At the r²SCAN + Boltzmann transport with a constant relaxation time level, titanium diarsenide [Pnnm] (crystal structure from r2SCAN, cell edges c, a, b in order of increasing length) (remark: this method missed its lab check on Hall coefficients for a constant mean free path; so anisotropic that a polycrystal's value can lie far from the mean) shows an ordinary Hall effect (OHE) coefficient in a weak a-axis magnetic field at 295 K (negative for electrons) of -20.9 ×10⁻¹⁰ m³/C, an ordinary Hall effect (OHE) coefficient in a weak b-axis magnetic field at 295 K (negative for electrons) of -4.77 ×10⁻¹⁰ m³/C, a low-field ordinary Hall coefficient R$_{H}$ at 295 K for B ∥ c of -45.4 ×10⁻¹⁰ m³/C and a direction-averaged ordinary low-field Hall coefficient R$_{H}$ at 295 K (negative for electrons) of -23.7 ×10⁻¹⁰ m³/C.
According to r²SCAN with spin–orbit coupling + Boltzmann transport with a constant relaxation time, YCuPb [P6$_{3}$mc] (relaxed using the r2SCAN functional) (remark: the same calculation in r2SCAN missed its lab check on Hall coefficients for a constant mean free path; the mean Hall coefficient's sign depends on the scattering that is assumed; so anisotropic that a polycrystal's value can lie far from the mean) has an ordinary Hall effect (OHE) coefficient in a weak a-axis magnetic field at 295 K (negative for electrons) of 26.7 ×10⁻¹⁰ m³/C, a low-field ordinary Hall coefficient R$_{H}$ at 295 K for B ∥ c of 61.4 ×10⁻¹⁰ m³/C and a direction-averaged ordinary low-field Hall coefficient R$_{H}$ at 295 K (negative for electrons) of 38.3 ×10⁻¹⁰ m³/C.
According to LAK + Boltzmann transport with a constant relaxation time, LaCoGe$_{3}$ [I4mm] (relaxed using the r2SCAN functional) (remark: the same calculation in r2SCAN missed its lab check on Hall coefficients for a constant mean free path) has an ordinary Hall effect (OHE) coefficient in a weak a-axis magnetic field at 295 K (negative for electrons) of 1.67 ×10⁻¹⁰ m³/C, a low-field ordinary Hall coefficient R$_{H}$ at 295 K for B ∥ c of 1.65 ×10⁻¹⁰ m³/C and a direction-averaged ordinary low-field Hall coefficient R$_{H}$ at 295 K (negative for electrons) of 1.67 ×10⁻¹⁰ m³/C.
According to r²SCAN + Boltzmann transport with a constant relaxation time, half-Heusler MgAuSn (relaxed using the r2SCAN functional) (remark: this method missed its lab check on Hall coefficients for a constant mean free path) has an initial slope dρ_H/dB of the ordinary Hall resistivity at 295 K (negative if electron-like) of 2.61 ×10⁻¹⁰ m³/C.
At the r²SCAN + Boltzmann transport with a constant relaxation time level, SnNb$_{3}$S$_{6}$ [P6$_{3}$22] (relaxed using the r2SCAN functional) (remark: this method missed its lab check on Hall coefficients for a constant mean free path; so anisotropic that a polycrystal's value can lie far from the mean) shows an ordinary Hall effect (OHE) coefficient in a weak a-axis magnetic field at 295 K (negative for electrons) of 4.53 ×10⁻¹⁰ m³/C, a low-field ordinary Hall coefficient R$_{H}$ at 295 K for B ∥ c of 14.2 ×10⁻¹⁰ m³/C and a direction-averaged ordinary low-field Hall coefficient R$_{H}$ at 295 K (negative for electrons) of 7.77 ×10⁻¹⁰ m³/C.
At the r²SCAN with spin–orbit coupling + Boltzmann transport with a constant relaxation time level, Ca$_{2}$AgSi$_{3}$ [Fmmm] (r2SCAN-optimized geometry with lattice parameters a < b < c) (remark: the same calculation in r2SCAN missed its lab check on Hall coefficients for a constant mean free path; the mean Hall coefficient's sign depends on the scattering that is assumed; so anisotropic that a polycrystal's value can lie far from the mean) shows an ordinary Hall effect (OHE) coefficient in a weak a-axis magnetic field at 295 K (negative for electrons) of 1.42 ×10⁻¹⁰ m³/C, an ordinary Hall effect (OHE) coefficient in a weak b-axis magnetic field at 295 K (negative for electrons) of -14.2 ×10⁻¹⁰ m³/C, a low-field ordinary Hall coefficient R$_{H}$ at 295 K for B ∥ c of 17.4 ×10⁻¹⁰ m³/C and a direction-averaged ordinary low-field Hall coefficient R$_{H}$ at 295 K (negative for electrons) of 1.51 ×10⁻¹⁰ m³/C.
According to LAK + Boltzmann transport with a constant mean free path, BaZn$_{2}$ [C2/c] (r2SCAN-relaxed structure, c < b < a) (remark: the same calculation in r2SCAN missed its lab check; in the main functional it relaxed into a higher symmetry; the mean Hall coefficient's sign depends on the scattering that is assumed) has a direction-averaged ordinary low-field Hall coefficient R$_{H}$ at 295 K (negative for electrons) of -4.62 ×10⁻¹⁰ m³/C.
According to LAK + Boltzmann transport with a constant relaxation time, YMoC2 [Pnma] (r2SCAN structure, axes b < a < c) (remark: the same calculation in r2SCAN missed its lab check on Hall coefficients for a constant mean free path; the mean Hall coefficient's sign depends on the scattering that is assumed) has an ordinary Hall effect (OHE) coefficient in a weak a-axis magnetic field at 295 K (negative for electrons) of 4.17 ×10⁻¹⁰ m³/C, an ordinary Hall effect (OHE) coefficient in a weak b-axis magnetic field at 295 K (negative for electrons) of -2.79 ×10⁻¹⁰ m³/C, a low-field ordinary Hall coefficient R$_{H}$ at 295 K for B ∥ c of 6.54 ×10⁻¹⁰ m³/C and a direction-averaged ordinary low-field Hall coefficient R$_{H}$ at 295 K (negative for electrons) of 2.64 ×10⁻¹⁰ m³/C.
According to r²SCAN + Boltzmann transport with a constant relaxation time, K$_{6}$ZnBi$_{5}$ [Pmmn] (after r2SCAN structural relaxation, unit cell with a < c < b) (remark: this method missed its lab check on Hall coefficients for a constant mean free path; without dispersion, so weakly bound layers or chains may lie too far apart; its Fermi surface is small, so slight doping could change this greatly; the mean Hall coefficient's sign depends on the scattering that is assumed; so anisotropic that a polycrystal's value can lie far from the mean; numerically unsure, as it hardly conducts in one direction) has an ordinary Hall effect (OHE) coefficient in a weak a-axis magnetic field at 295 K (negative for electrons) of -477 ×10⁻¹⁰ m³/C, an ordinary Hall effect (OHE) coefficient in a weak b-axis magnetic field at 295 K (negative for electrons) of -39.0 ×10⁻¹⁰ m³/C, a low-field ordinary Hall coefficient R$_{H}$ at 295 K for B ∥ c of -9.27 ×10⁻¹⁰ m³/C and a direction-averaged ordinary low-field Hall coefficient R$_{H}$ at 295 K (negative for electrons) of -175 ×10⁻¹⁰ m³/C.
According to PBEsol + Boltzmann transport with a constant relaxation time, KAu$_{4}$Sn$_{2}$ [I$\bar{4}$c2] (relaxed using the r2SCAN functional) (remark: the same calculation in r2SCAN missed its lab check on Hall coefficients for a constant mean free path) has an ordinary Hall effect (OHE) coefficient in a weak a-axis magnetic field at 295 K (negative for electrons) of -4.80 ×10⁻¹⁰ m³/C, a low-field ordinary Hall coefficient R$_{H}$ at 295 K for B ∥ c of 11.6 ×10⁻¹⁰ m³/C and a direction-averaged ordinary low-field Hall coefficient R$_{H}$ at 295 K (negative for electrons) of 0.679 ×10⁻¹⁰ m³/C.
At the r²SCAN with spin–orbit coupling + Boltzmann transport with a constant relaxation time level, Re2P [Pnma] (r2SCAN structure, axes b < a < c) (remark: the same calculation in r2SCAN missed its lab check on Hall coefficients for a constant mean free path) shows an ordinary Hall effect (OHE) coefficient in a weak a-axis magnetic field at 295 K (negative for electrons) of -2.56 ×10⁻¹⁰ m³/C, an ordinary Hall effect (OHE) coefficient in a weak b-axis magnetic field at 295 K (negative for electrons) of -2.07 ×10⁻¹⁰ m³/C, a low-field ordinary Hall coefficient R$_{H}$ at 295 K for B ∥ c of 1.92 ×10⁻¹⁰ m³/C and a direction-averaged ordinary low-field Hall coefficient R$_{H}$ at 295 K (negative for electrons) of -0.902 ×10⁻¹⁰ m³/C.
At the LAK + Boltzmann transport with a constant mean free path level, HfGeTe [P4/nmm] (r2SCAN structure) (remark: the same calculation in r2SCAN missed its lab check; so anisotropic that a polycrystal's value can lie far from the mean) shows an ordinary Hall effect (OHE) coefficient in a weak a-axis magnetic field at 295 K (negative for electrons) of -12.9 ×10⁻¹⁰ m³/C, a low-field ordinary Hall coefficient R$_{H}$ at 295 K for B ∥ c of 0.794 ×10⁻¹⁰ m³/C and a direction-averaged ordinary low-field Hall coefficient R$_{H}$ at 295 K (negative for electrons) of -8.31 ×10⁻¹⁰ m³/C.
According to r²SCAN with spin–orbit coupling + Boltzmann transport with a constant mean free path, Zr3Au2Al [Fd-3m] (r2SCAN structure) (remark: the same calculation in r2SCAN missed its lab check) has an initial slope dρ_H/dB of the ordinary Hall resistivity at 295 K (negative if electron-like) of 7.29 ×10⁻¹⁰ m³/C.
According to LAK + Boltzmann transport with a constant relaxation time, rock-salt tin monophosphide (relaxed using the r2SCAN functional) (remark: the same calculation in r2SCAN missed its lab check on Hall coefficients for a constant mean free path) has an initial slope dρ_H/dB of the ordinary Hall resistivity at 295 K (negative if electron-like) of -2.06 ×10⁻¹⁰ m³/C.
At the r²SCAN + Boltzmann transport with a constant mean free path level, hexagonal close-packed sodium (relaxed using the r2SCAN functional) (remark: this method missed its lab check) shows an ordinary Hall effect (OHE) coefficient in a weak a-axis magnetic field at 295 K (negative for electrons) of -2.35 ×10⁻¹⁰ m³/C, a low-field ordinary Hall coefficient R$_{H}$ at 295 K for B ∥ c of -2.35 ×10⁻¹⁰ m³/C and a direction-averaged ordinary low-field Hall coefficient R$_{H}$ at 295 K (negative for electrons) of -2.35 ×10⁻¹⁰ m³/C.
At the PBEsol + Boltzmann transport with a constant mean free path level, Ta$_{3}$AlC$_{2}$ [P6$_{3}$/mmc] (relaxed using the r2SCAN functional) (remark: the same calculation in r2SCAN missed its lab check) shows an ordinary Hall effect (OHE) coefficient in a weak a-axis magnetic field at 295 K (negative for electrons) of 5.88 ×10⁻¹⁰ m³/C, a low-field ordinary Hall coefficient R$_{H}$ at 295 K for B ∥ c of -61.2 ×10⁻¹⁰ m³/C and a direction-averaged ordinary low-field Hall coefficient R$_{H}$ at 295 K (negative for electrons) of -16.5 ×10⁻¹⁰ m³/C.
At the r²SCAN with spin–orbit coupling + Boltzmann transport with a constant relaxation time level, LiIrB [Fddd] (r2SCAN structure, axes a < b < c) (remark: the same calculation in r2SCAN missed its lab check on Hall coefficients for a constant mean free path) shows an ordinary Hall effect (OHE) coefficient in a weak a-axis magnetic field at 295 K (negative for electrons) of 37.3 ×10⁻¹⁰ m³/C, an ordinary Hall effect (OHE) coefficient in a weak b-axis magnetic field at 295 K (negative for electrons) of 19.6 ×10⁻¹⁰ m³/C, a low-field ordinary Hall coefficient R$_{H}$ at 295 K for B ∥ c of -13.2 ×10⁻¹⁰ m³/C and a direction-averaged ordinary low-field Hall coefficient R$_{H}$ at 295 K (negative for electrons) of 14.6 ×10⁻¹⁰ m³/C.
At the r²SCAN with spin–orbit coupling + Boltzmann transport with a constant mean free path level, CoIn$_{3}$ [P4$_{2}$/mnm] (relaxed using the r2SCAN functional) (remark: the same calculation in r2SCAN missed its lab check; the mean Hall coefficient's sign depends on the scattering that is assumed) shows an ordinary Hall effect (OHE) coefficient in a weak a-axis magnetic field at 295 K (negative for electrons) of 6.54 ×10⁻¹⁰ m³/C, a low-field ordinary Hall coefficient R$_{H}$ at 295 K for B ∥ c of -10.8 ×10⁻¹⁰ m³/C and a direction-averaged ordinary low-field Hall coefficient R$_{H}$ at 295 K (negative for electrons) of 0.772 ×10⁻¹⁰ m³/C.
At the PBEsol + Boltzmann transport with a constant relaxation time level, Mg3Sn [P63/mmc] (r2SCAN structure) (remark: the same calculation in r2SCAN missed its lab check on Hall coefficients for a constant mean free path; a component's sign depends on the scattering that is assumed) shows an ordinary Hall effect (OHE) coefficient in a weak a-axis magnetic field at 295 K (negative for electrons) of -1.50 ×10⁻¹⁰ m³/C, a low-field ordinary Hall coefficient R$_{H}$ at 295 K for B ∥ c of 0.174 ×10⁻¹⁰ m³/C and a direction-averaged ordinary low-field Hall coefficient R$_{H}$ at 295 K (negative for electrons) of -0.939 ×10⁻¹⁰ m³/C.
According to r²SCAN with spin–orbit coupling + Boltzmann transport with a constant relaxation time, Hf2Pd [Fd-3m] (r2SCAN structure) (remark: the same calculation in r2SCAN missed its lab check on Hall coefficients for a constant mean free path; it has a gap, or nearly one, in some functional, so may be no metal) has an initial slope dρ_H/dB of the ordinary Hall resistivity at 295 K (negative if electron-like) of 8.64 ×10⁻¹⁰ m³/C.
At the r²SCAN + Boltzmann transport with a constant relaxation time level, CaCu [P2$_{1}$/m] (r2SCAN-optimized geometry with lattice parameters b < a < c) (remark: this method missed its lab check on Hall coefficients for a constant mean free path; so anisotropic that a polycrystal's value can lie far from the mean) shows a direction-averaged ordinary low-field Hall coefficient R$_{H}$ at 295 K (negative for electrons) of -2.93 ×10⁻¹⁰ m³/C.
At the LAK + Boltzmann transport with a constant relaxation time level, B2 TiOs (relaxed using the r2SCAN functional) (remark: the same calculation in r2SCAN missed its lab check on Hall coefficients for a constant mean free path) shows an initial slope dρ_H/dB of the ordinary Hall resistivity at 295 K (negative if electron-like) of 6.75 ×10⁻¹⁰ m³/C.
According to r²SCAN + Boltzmann transport with a constant relaxation time, TiOsP [P-62m] (r2SCAN structure) (remark: this method missed its lab check on Hall coefficients for a constant mean free path; a component's sign depends on the scattering that is assumed; so anisotropic that a polycrystal's value can lie far from the mean) has an ordinary Hall effect (OHE) coefficient in a weak a-axis magnetic field at 295 K (negative for electrons) of -1.11 ×10⁻¹⁰ m³/C, a low-field ordinary Hall coefficient R$_{H}$ at 295 K for B ∥ c of 8.12 ×10⁻¹⁰ m³/C and a direction-averaged ordinary low-field Hall coefficient R$_{H}$ at 295 K (negative for electrons) of 1.96 ×10⁻¹⁰ m³/C.
At the r²SCAN with spin–orbit coupling + Boltzmann transport with a constant mean free path level, Li$_{2}$CdPb [Fm$\bar{3}$m] (relaxed using the r2SCAN functional) (remark: the same calculation in r2SCAN missed its lab check; the mean Hall coefficient's sign depends on the scattering that is assumed) shows an initial slope dρ_H/dB of the ordinary Hall resistivity at 295 K (negative if electron-like) of -1.78 ×10⁻¹⁰ m³/C.
According to r²SCAN + Boltzmann transport with a constant relaxation time, CaCdSn [P-62m] (r2SCAN structure) (remark: this method missed its lab check on Hall coefficients for a constant mean free path; the mean Hall coefficient's sign depends on the scattering that is assumed) has an ordinary Hall effect (OHE) coefficient in a weak a-axis magnetic field at 295 K (negative for electrons) of 63.3 ×10⁻¹⁰ m³/C, a low-field ordinary Hall coefficient R$_{H}$ at 295 K for B ∥ c of 17.3 ×10⁻¹⁰ m³/C and a direction-averaged ordinary low-field Hall coefficient R$_{H}$ at 295 K (negative for electrons) of 48.0 ×10⁻¹⁰ m³/C.
At the r²SCAN with spin–orbit coupling + Boltzmann transport with a constant relaxation time level, L12 ZrPt3 [Pm-3m] (r2SCAN structure) (remark: the same calculation in r2SCAN missed its lab check on Hall coefficients for a constant mean free path; the mean Hall coefficient's sign depends on the scattering that is assumed) shows an initial slope dρ_H/dB of the ordinary Hall resistivity at 295 K (negative if electron-like) of 28.2 ×10⁻¹⁰ m³/C.
At the r²SCAN + Boltzmann transport with a constant mean free path level, rock-salt lanthanum antimonide (relaxed using the r2SCAN functional) (remark: this method missed its lab check; without dispersion, so weakly bound layers or chains may lie too far apart; its Fermi surface is small, so slight doping could change this greatly; the bands' parts of the mean Hall coefficient nearly cancel, so unequal scattering could change even its sign) shows an initial slope dρ_H/dB of the ordinary Hall resistivity at 295 K (negative if electron-like) of -96.9 ×10⁻¹⁰ m³/C.
At the HSE06 + Boltzmann transport with a constant relaxation time level, Zr$_{5}$AgPb$_{3}$ [P6$_{3}$/mcm] (relaxed using the r2SCAN functional) (remark: the same calculation in r2SCAN missed its lab check on Hall coefficients for a constant mean free path; the mean Hall coefficient's sign depends on the scattering that is assumed; so anisotropic that a polycrystal's value can lie far from the mean) shows an ordinary Hall effect (OHE) coefficient in a weak a-axis magnetic field at 295 K (negative for electrons) of -4.88 ×10⁻¹⁰ m³/C, a low-field ordinary Hall coefficient R$_{H}$ at 295 K for B ∥ c of 7.63 ×10⁻¹⁰ m³/C and a direction-averaged ordinary low-field Hall coefficient R$_{H}$ at 295 K (negative for electrons) of -0.706 ×10⁻¹⁰ m³/C.
At the r²SCAN + Boltzmann transport with a constant mean free path level, CaPd$_{5}$ [P6/mmm] (relaxed using the r2SCAN functional) (remark: this method missed its lab check; the mean Hall coefficient's sign depends on the scattering that is assumed; the bands' parts of the mean Hall coefficient nearly cancel, so unequal scattering could change even its sign) shows an ordinary Hall effect (OHE) coefficient in a weak a-axis magnetic field at 295 K (negative for electrons) of -0.048 ×10⁻¹⁰ m³/C, a low-field ordinary Hall coefficient R$_{H}$ at 295 K for B ∥ c of 1.20 ×10⁻¹⁰ m³/C and a direction-averaged ordinary low-field Hall coefficient R$_{H}$ at 295 K (negative for electrons) of 0.367 ×10⁻¹⁰ m³/C.
According to r²SCAN + Boltzmann transport with a constant relaxation time, AlTi4N3 [P63/mmc] (r2SCAN structure) (remark: this method missed its lab check on Hall coefficients for a constant mean free path; a component's sign depends on the scattering that is assumed) has an ordinary Hall effect (OHE) coefficient in a weak a-axis magnetic field at 295 K (negative for electrons) of -21.6 ×10⁻¹⁰ m³/C, a low-field ordinary Hall coefficient R$_{H}$ at 295 K for B ∥ c of -33.9 ×10⁻¹⁰ m³/C and a direction-averaged ordinary low-field Hall coefficient R$_{H}$ at 295 K (negative for electrons) of -25.7 ×10⁻¹⁰ m³/C.
According to HSE06 + Boltzmann transport with a constant relaxation time, LaNiIn$_{4}$ [Cmcm] (after r2SCAN structural relaxation, unit cell with a < c < b) (remark: the same calculation in r2SCAN missed its lab check on Hall coefficients for a constant mean free path; a component's sign depends on the scattering that is assumed) has an ordinary Hall effect (OHE) coefficient in a weak a-axis magnetic field at 295 K (negative for electrons) of 1.75 ×10⁻¹⁰ m³/C, an ordinary Hall effect (OHE) coefficient in a weak b-axis magnetic field at 295 K (negative for electrons) of 2.32 ×10⁻¹⁰ m³/C, a low-field ordinary Hall coefficient R$_{H}$ at 295 K for B ∥ c of 2.94 ×10⁻¹⁰ m³/C and a direction-averaged ordinary low-field Hall coefficient R$_{H}$ at 295 K (negative for electrons) of 2.33 ×10⁻¹⁰ m³/C.
At the HSE06 + Boltzmann transport with a constant relaxation time level, CaRh$_{3}$B$_{2}$ [P6/mmm] (relaxed using the r2SCAN functional) (remark: the same calculation in r2SCAN missed its lab check on Hall coefficients for a constant mean free path; a component's sign depends on the scattering that is assumed) shows an ordinary Hall effect (OHE) coefficient in a weak a-axis magnetic field at 295 K (negative for electrons) of 5.63 ×10⁻¹⁰ m³/C, a low-field ordinary Hall coefficient R$_{H}$ at 295 K for B ∥ c of 4.07 ×10⁻¹⁰ m³/C and a direction-averaged ordinary low-field Hall coefficient R$_{H}$ at 295 K (negative for electrons) of 5.11 ×10⁻¹⁰ m³/C.